Simulation summary

According to GGA-PBEsol, InAl2SbAs2 (space group Imm2) has a calculated electronic band gap of 0.4 eV.
According to LAK, trigonal InAgPCl (space group P3m1) (remark: doubtful: it includes the strain energy of another functional's geometry) has an enthalpy of formation of -0.6 eV per atom.
At the WC level, tetragonal Pb3S2Se (space group I4/mmm) shows a hole effective mass m_h* harmonically averaged over directions of 0.134 mₑ.
At the PET-OMat-S (machine-learned potential) level, triclinic Hg4S2SeTe (space group P1) (P1-type order, 58% pairs of dissimilar atoms) shows an enthalpy of formation of -0.1 eV per atom.